DFT results

[HSE06] CdPb2S3 in #139, +0.5% equibiaxial strain in (110): length of lattice vector a = 4.176 Å, lattice constant c = 17.36 Å, calculated density = 6.835 g/cm^3, mean NN distance = 2.668 Å, shortest center-to-vertex distance in the S coordination polyhedron = 2.587 Å, distance from S to its farthest first-shell neighbor = 3.347 Å
[PBEsol] F5KZn2 in #71: CBM effective mass = 0.46 m_0